Simulation summary

a free-standing (210) film of 8 cation layers cut from antipolar orthorhombic (Pbca) HfO2, indexed on a 10.0 × 5.2 × 5.0 Å cell, with 6 H2O taken up on each face per 73 Å² cell / r2SCAN+rVV10 (remark: not checked against measurements; sensitive to the arrangement of H; the k-mesh can miss a band edge) / E<sub>ea</sub> relative to the bulk conduction-band edge (mean of both sides): 1.46 eV
C in Fd-3m, Na on C's site, charge -2, spin 1/2, about C3v symmetry, nucleus: C with 4 C at 1.54 to 1.56 Å, 3.83 Å from the atom with the most spin, mean of 3 alike / PBEsol on HSE06 geometries (remark: not a gapped ground state in this method) / ¹³C Fermi contact term a: 5.15 MHz / dipolar part of the ¹³C hyperfine interaction, (A∥ − A<sub>iso</sub>)/2: 0.30 MHz / spin density integrated over the atom's Voronoi cell: 0.004 electrons
dimolybdenum carbide (Mo<sub>2</sub>C) in Pbcn, K replacing Mo / RPBE on r2SCAN geometries (remark: not checked against measurements) / dissolution energy of K with elemental bulk K and Mo as reference states: 6.08 eV
N<sub>2</sub>H<sub>4</sub> on an initially clean (110) surface of In<sub>0.5</sub>Ga<sub>0.5</sub>As, adsorbed as the whole molecule, 0.69 per square nanometre / rev-vdW-DF2//r2SCAN+rVV10 (remark: the same calculation in r2SCAN+rVV10 missed its lab check; the alloy is an ordered stand-in) / electronic adsorption energy ΔE<sub>ads</sub>, exothermic negative: -1.21 eV
cobalt (Co) in Fm-3m, suspended (111)-oriented film, 4 nm in thickness,, 20-layer slab / RPBE on rescaled PBEsol geometries (remark: this method missed its lab check on elements' work functions) / Φ: 4.81 eV
BeO in P63mc, wurtzite structure, in shear on (0001) along [1-100], other stresses relaxed / DFT-r2SCAN / change in volume when sheared to 1.4% strain: 0.0 % / change in volume when sheared to 3.5% strain: 0.0 % / change in volume when sheared to 7% strain: 0.0 % / change in volume when sheared to 10.5% strain: 0.0 % / change in volume when sheared to 14% strain: 0.1 % / change in volume when sheared to 17.5% strain: 0.1 %
one more H atom on NiSi(111) with Ni/Si termination and 2.6 H per nm² already adsorbed, 1.16 nm² surface supercell / r2SCAN+rVV10//rev-vdW-DF2 (remark: the same calculation in rev-vdW-DF2 missed its lab check on clean surfaces) / formation energy relative to H<sub>2</sub>(g): -0.32 eV / adsorption energy difference from the bare surface (positive if weaker): 0.43 eV
V_O + 2 H near the a-HfO<sub>2</sub>/a-Al<sub>2</sub>O<sub>3</sub> interface, a-Al<sub>2</sub>O<sub>3</sub> side of interface 1, d = 0.1 Å / HISS (remark: one site in one model; includes a wider rearrangement of the stack; not checked against measurements) / E<sub>b</sub> relative to 2 free H atoms (positive if bound), at fixed charge q = +1: 4.07 eV / E<sub>b</sub> relative to 2 free H atoms (positive if bound), at fixed charge q = 0: 5.97 eV / total energy gain from adding 2 free H atoms, with the Fermi level at the bottom of the conduction band of amorphous HfO<sub>2</sub>: 5.97 eV
InAlP<sub>2</sub> (P-4m2) with S replacing 3.12% of the P atoms, i.e. 6.8×10²⁰ S atoms per cm³, ordered alloy supercell, periodic charge-neutral doping, pristine r2SCAN lattice constants, SOC not included / LAK on r2SCAN geometries (remark: not checked against measurements; the sampled k-points may miss some valleys) / ε<sub>F</sub> − ε<sub>c</sub> for the undoped host with a jellium background at matched electron concentration: 0.247 eV
short-circuited Mo(110)/Hf<sub>0.5</sub>Zr<sub>0.5</sub>O<sub>2</sub>(001)/Mo(110) capacitor with a polar Pca2_1 film, 8 cation planes thick, ordered alloy, bcc Mo strained to fit the film, single domain, polarization counted from cubic fluorite, with Si in place of all the outermost cations at its top interface, at the top electrode / r2SCAN+rVV10 (remark: this method missed its lab check; an interface reacted; includes any change in the interface's bonding) / change in electron Schottky barrier height on polarization reversal (P away from minus toward the electrode): 0.74 eV / effective electrode screening length (λ<sub>eff</sub>): 0.066 angstrom
ordinary-density a-SiO<sub>2</sub> constructed with a bond-switching algorithm, one HF molecule, at one cell's bottleneck, in a ring of 7 Si and 7 O atoms, centred 2.45 Å from the nearest atom of the undisturbed glass, closest contact H to O 1.62 Å, at the transition state / r2SCAN+rVV10 (remark: the glass is a bond-switching model) / overall charge on the molecule by Bader partitioning: -0.05 e / length of the intramolecular bond (r<sub>intra</sub>): 0.951 angstrom / maximum host-atom displacement: 0.22 angstrom / distortion energy of the glass matrix: 0.16 eV
zinc-blende BP in F-43m, F on P's site / DD-RSH-CAM (remark: a charge may not be stable) / ε(2+/+) − E<sub>v</sub>: 0.08 eV / E<sub>c</sub> − ε(2+/+): 1.87 eV
Ga<sub>2</sub>O<sub>3</sub> in the amorphous state, O atom (of a hydroxyl; neighbours Ga at 1.88 Å (which has 4 O), Ga at 1.94 Å (5 O); H at 0.976 Å; 0.98 Å from the defect) at interstitial H (charge +1; as a hydroxyl; nearest metals Ga at 2.4 Å, Ga at 2.5 Å, Ga at 3.0 Å, Ga at 3.1 Å and Ga at 3.2 Å) / r2SCAN with half a core hole (remark: such values missed their lab check; a learned potential made the glass) / O K-edge onset energy relative to that of the same atom in the defect-free cell: 2.86 eV / O K-edge XANES centroid shift (same atom, with defect minus without): 1.50 eV
sublimation Li2(C11H26N3)2(s) → Li2(C11H26N3)2(g) (C11H26N3 has SMILES CN(C)CCN(C)CC[N-]C(C)(C)C), molecular solid with P21/c symmetry, 4-formula-unit primitive cell, idealized ordered version of a disordered crystal / r2SCAN+rVV10//rev-vdW-DF2 (remark: the same calculation in rev-vdW-DF2 missed its lab check on differences between like compounds) / electronic sublimation energy (no vibrational corrections): 141.0 kJ mol⁻¹ / sublimation enthalpy at 298 K from the static energy with a −2RT correction: 136.0 kJ mol⁻¹
gas-phase reaction Ir(Me-amd)(CO)<sub>2</sub> + HCOOH → Ir(HCOO)(CO)<sub>2</sub> + HMe-amd, HMe-amd: N,N'-dimethylacetamidine, Me-amd: N,N'-dimethylacetamidinate / PW6B95-D3(BJ)//ωB97X-D3(BJ) (remark: the same calculation in ωB97M-V missed its lab check on activation energies; the saddle lies below the separated products) / ΔH‡(298 K) relative to separated reactants on the singlet surface: 27.4 kJ mol⁻¹
CoAl in Pm-3m, randomly placed interstitial O atoms, 6.1 per 100 lattice sites, begun with parallel moments / DFT-PBEsol (remark: the interstitials may not be on their most stable site; not fully relaxed) / shortest O–O distance: 2.32 angstrom / shortest O–Al distance: 1.77 angstrom / shortest O–Co distance: 1.83 angstrom / shortest Al–Al distance: 2.64 angstrom / shortest Al–Co distance: 2.24 angstrom / shortest Co–Co distance: 2.50 angstrom
Al at the coincidence interface of Ir(111) with two sheets of graphene, lowest-energy site, 0.83 nm² per solute atom, 13:16 surface-cell supercell match, 13.9° in-plane twist, strain of -0.5% and -0.5% applied to graphene / r2SCAN+rVV10 (remark: an idealized interface, with no sites tried inside the graphene) / closest Al-Ir separation at the solute atom: 2.72 angstrom / closest Al-C separation at the solute atom: 3.56 angstrom / Bader charge of the Al solute: 2.02 e / Voronoi atomic volume of segregated Al: 17.9 Å³
near-interface V_O, SiO<sub>2</sub> on the polar faces of Al<sub>0.25</sub>Ga<sub>0.75</sub>N, 3.0 Å into the amorphous SiO2 from interface 1, the metal face, (0001), of Al0.25Ga0.75N against SiO2, total charge 0, reaction: Si-Si + H2O → Si-OH + H-Si / DFT-HSE06 (remark: one path at one site in one model; the molecule starts bonded to another atom; may include a change elsewhere in the stack; not checked against measurements) / initial-state energy relative to the isolated neutral site and gas-phase H<sub>2</sub>O: -1.25 eV
short-circuited Ru(0001)/ZrO<sub>2</sub>(111)/Ru(0001) capacitor with a polar Pca2_1 film, 6 cation planes thick, hcp Ru strained to fit the film, abrupt single-domain model, polarization counted from cubic fluorite, with 1 O removed for each outermost cation at its top interface, polarized toward the top interface / r2SCAN+rVV10 (remark: not checked against measurements; includes any change in the interface's reconstruction) / formation energy of the O-deficient interface from the stoichiometric one, referenced to O<sub>2</sub> at 0 K without correction: 4.34 eV per O removed
a-In-Ga-O (cation ratio In:Ga = 3:1), In atom (neighbours O at 2.09, 2.18, 2.21, 2.34 and 2.43 Å; H at 1.74 Å; nearest metal Ga at 3.11 Å; 1.74 Å from the defect) at interstitial H (charge -1; as H on metal; nearest metals In at 1.7 Å, In at 2.1 Å, In at 2.9 Å, Ga at 3.0 Å and In at 3.6 Å) / HSE06 ΔSCF on r2SCAN geometries (remark: not checked against measurements; a learned potential made the glass; usually not the lowest form at this charge; includes a lasting rearrangement of the glass; without the cell's charged background, about 0.2 eV higher per unit of positive charge) / In 3d XPS binding energy shift vs. the mean over In atoms in the defect-free film: -0.14 eV
bixbyite In2O3 in Ia-3, Be on In's site, charge 0, spin 1/2, on the In site with 6 O at a mean 2.19 Å, about C1 symmetry, nucleus: In with 6 O at 2.11 to 2.25 Å, 2.25 Å from the atom with the most spin / r2SCAN on HSE06 geometries (remark: a lower, rearranged state exists) / NQCC of ¹¹⁵In: 145 MHz / spin density integrated over the atom's Voronoi cell: -0.005 electrons
rhodium silicide (RhSi) in Pnma, Au interstitial defect / RPBE on r2SCAN geometries (remark: not checked against measurements; it pushes an atom of Rh off its site) / Au defect formation energy (reference: elemental bulk Au): 3.60 eV
wet-etch step in which aqueous OH⁻ breaks the Si-O bond of the SiO<sub>2</sub> cluster model SiF<sub>3</sub>-OSi(OH)<sub>3</sub>, with 4 extra explicit water molecules and 1 M etchant, via an associative route / ωB97M-V/C-PCM//B3LYP-D4 (remark: this method missed its lab check; the change with temperature is unreliable) / log10(k<sub>Eyring</sub>/s⁻¹) per bond at 80 °C with 1 mol/L etchant: 2.9
(-111)-oriented monoclinic ZrO<sub>2</sub> after surface hydroxylation (4.5 × 10¹⁴ OH/cm² in bridging sites), surface Zr atom (bonded to 6 O, and to N of the adsorbate; 1.5 Å below the adsorbate-free surface's top heavy atom) beside the adsorbed product of the step O-Zr(C5H5)(NMe2)2* + O3 → O-Zr(C5H5)(NMe2)(NMeCH2-OOOH)* (earlier: ZrCp(NMe2)3 binds at O-H and loses NMe2 as HNMe2), θ = 0.75 nm⁻² / PBEsol ΔSCF on r2SCAN+rVV10 geometries (remark: its lab check passed, but had no case like this; its calibration, in a metal, may not carry over; the product may have lower forms; less sure for a transition metal in a compound) / Zr 3d5/2 BE (vs. E<sub>vac</sub> of the adsorbate-free surface, one-point calibration to experiment): 185.56 eV